- rammelsbergite (nickel diarsenide), (100)-oriented surface, 7.0 Å film: LDA mean nearest-neighbour (NN) spacing 2.254 Å, geometric slab thickness excluding atomic radii 6.521 Å, shortest interatomic contact 2.225 Å
- NbVN2 (P-6m2), (11-20) surface, 4.3 Å film: PBE mean nearest-neighbour (NN) spacing 2.008 Å, geometric slab thickness excluding atomic radii 2.828 Å, shortest interatomic contact 1.929 Å
- marcasite sodium superoxide, (010)-oriented surface, 11.1 Å film: PBEsol mean nearest-neighbour (NN) spacing 1.667 Å, geometric slab thickness excluding atomic radii 9.357 Å, shortest interatomic contact 1.334 Å
- orthorhombic N5 Nb3 (No. 63), (001)-oriented surface, 5.2 Å film: PBE mean nearest-neighbour (NN) spacing 1.935 Å, geometric slab thickness excluding atomic radii 4.207 Å, shortest interatomic contact 1.875 Å
- TaSeSI2, sheet: PBEsol mean nearest-neighbour (NN) spacing 2.535 Å, separation of the outermost nuclei along the surface normal 4.379 Å, lattice parameter a 7.051 Å, b-axis lattice constant 11.74 Å, average distance from Ta to its 9 nearest neighbors 2.751 Å
- cubic Au (gold) (No. 229), (111)-oriented surface, 4.8 Å film: PBE mean nearest-neighbour (NN) spacing 2.763 Å, geometric slab thickness excluding atomic radii 2.845 Å, shortest interatomic contact 2.693 Å
- rhombohedral Ag1 Au1 (No. 166), (10-10)-oriented surface, 5.9 Å film: PBE mean nearest-neighbour (NN) spacing 2.844 Å, geometric slab thickness excluding atomic radii 4.906 Å, shortest interatomic contact 2.819 Å
- Ga3As2Sb (P3m1), (11-20) surface, 6.2 Å film: PBEsol mean nearest-neighbour (NN) spacing 2.481 Å, geometric slab thickness excluding atomic radii 4.930 Å, shortest interatomic contact 2.430 Å
- tetragonal SrC2 (I4/mmm), (110) surface, 11.6 Å film: r2SCAN mean nearest-neighbour (NN) spacing 1.764 Å, geometric slab thickness excluding atomic radii 8.724 Å, shortest interatomic contact 1.255 Å
- orthorhombic O4 V1 W1 (No. 65), (010)-oriented surface, 6.9 Å film: PBE mean nearest-neighbour (NN) spacing 1.933 Å, geometric slab thickness excluding atomic radii 6.479 Å, shortest interatomic contact 1.871 Å
- orthorhombic As3 Ga2 In1 (No. 44), (010)-oriented surface, 18.7 Å film: PBE mean nearest-neighbour (NN) spacing 2.508 Å, geometric slab thickness excluding atomic radii 17.33 Å, shortest interatomic contact 2.457 Å
- orthorhombic Ge1 O4 V1 (No. 65), (100)-oriented surface, 12.7 Å film: PBEsol mean nearest-neighbour (NN) spacing 1.828 Å, geometric slab thickness excluding atomic radii 12.34 Å, shortest interatomic contact 1.757 Å
- ZnO, (110) film, about 10 Å thick, with Mg for the outermost Zn: PBE mean nearest-neighbour (NN) spacing 1.946 Å, separation of the outermost nuclei along the surface normal 8.152 Å, distance from a substituted site to the nearest host atom in the film 1.884 Å
- D022 titanium trialuminide, (100)-oriented surface, 3.8 Å film: PBEsol mean nearest-neighbour (NN) spacing 2.684 Å, geometric slab thickness excluding atomic radii 2.058 Å, shortest interatomic contact 2.670 Å
- rhombohedral Cu1 Ta1 (No. 166), (10-10)-oriented surface, 4.0 Å film: PBE mean nearest-neighbour (NN) spacing 2.591 Å, geometric slab thickness excluding atomic radii 2.812 Å, shortest interatomic contact 2.549 Å
- tetragonal stannous oxide, freestanding sheet, 1 layer: PBE+D3(BJ) mean nearest-neighbour (NN) spacing 2.251 Å, separation of the outermost nuclei along the surface normal 2.367 Å, lattice parameter a 3.829 Å
- tetragonal Co1 I2 Pd5 (No. 139), freestanding sheet, 2 layers: rVV10 mean nearest-neighbour (NN) spacing 2.753 Å, separation of the outermost nuclei along the surface normal 17.81 Å, mean interlayer distance 10.18 Å
- ZnSb2O6 (P42/mnm), (001) surface, 14.0 Å film: PBEsol mean nearest-neighbour (NN) spacing 1.969 Å, geometric slab thickness excluding atomic radii 13.10 Å, shortest interatomic contact 1.881 Å
- PbSb2O6-type calcium metaantimonate, (11-20)-oriented surface, 5.3 Å film: PBEsol mean nearest-neighbour (NN) spacing 1.965 Å, geometric slab thickness excluding atomic radii 4.574 Å, shortest interatomic contact 1.862 Å
- orthorhombic Ge1 O4 Si1 (No. 65), (010)-oriented surface, 12.3 Å film: PBEsol mean nearest-neighbour (NN) spacing 1.797 Å, geometric slab thickness excluding atomic radii 11.63 Å, shortest interatomic contact 1.701 Å
- monoclinic Fe2 Ni3 (No. 12), (100)-oriented surface, 3.6 Å film: PBE mean nearest-neighbour (NN) spacing 2.409 Å, geometric slab thickness excluding atomic radii 2.539 Å, shortest interatomic contact 2.395 Å
- Ge6 S5 Te1, freestanding sheet: PBE mean nearest-neighbour (NN) spacing 2.451 Å, separation of the outermost nuclei along the surface normal 2.850 Å, lattice parameter a 5.926 Å, b-axis lattice constant 8.701 Å, average distance from Te to its 3 nearest neighbors 2.802 Å, average distance from S to its 3 nearest neighbors 2.454 Å
- monoclinic HfZrO4 (HZO) (No. 7), (010)-oriented surface, 5.1 Å film: PBE mean nearest-neighbour (NN) spacing 2.010 Å, geometric slab thickness excluding atomic radii 4.237 Å, shortest interatomic contact 1.955 Å
- orthorhombic iron ditelluride, (010)-oriented surface, 12.5 Å film: PBE (remark: doubtful) mean nearest-neighbour (NN) spacing 2.511 Å, geometric slab thickness excluding atomic radii 11.33 Å, shortest interatomic contact 2.427 Å
- SnGeN2 (Ima2), (010) surface, 3.9 Å film: PBE mean nearest-neighbour (NN) spacing 1.893 Å, geometric slab thickness excluding atomic radii 2.252 Å, shortest interatomic contact 1.758 Å
- θ-Al2Cu (No. 140), (100)-oriented surface, 6.0 Å film: r2SCAN mean nearest-neighbour (NN) spacing 2.490 Å, geometric slab thickness excluding atomic radii 4.633 Å, shortest interatomic contact 2.406 Å
- orthorhombic N5 Ti2 V1 Zr2 (No. 44), (010)-oriented surface, 6.5 Å film: PBEsol mean nearest-neighbour (NN) spacing 2.084 Å, geometric slab thickness excluding atomic radii 4.527 Å, shortest interatomic contact 1.915 Å
- tetragonal Bi1 Sn1 (No. 119), (100)-oriented surface, 9.3 Å film: PBE mean nearest-neighbour (NN) spacing 3.101 Å, geometric slab thickness excluding atomic radii 6.085 Å, shortest interatomic contact 3.088 Å
- AgCdSb3 (I4mm), sheet, 1 layer: rVV10 mean nearest-neighbour (NN) spacing 2.922 Å, separation of the outermost nuclei along the surface normal 5.642 Å, lattice parameter a 4.011 Å
- GeSi2N4 (P21/m), (001) surface, 13.6 Å film: PBEsol mean nearest-neighbour (NN) spacing 1.741 Å, geometric slab thickness excluding atomic radii 14.39 Å, shortest interatomic contact 1.704 Å
- hexagonal MgSnN2 (magnesium tin nitride) (No. 187), (11-20)-oriented surface, 3.7 Å film: PBE mean nearest-neighbour (NN) spacing 2.100 Å, geometric slab thickness excluding atomic radii 1.902 Å, shortest interatomic contact 2.086 Å
- rhombohedral Al1 Ga1 P2 (No. 160), (11-20)-oriented surface, 7.7 Å film: PBEsol mean nearest-neighbour (NN) spacing 2.332 Å, geometric slab thickness excluding atomic radii 6.239 Å, shortest interatomic contact 2.318 Å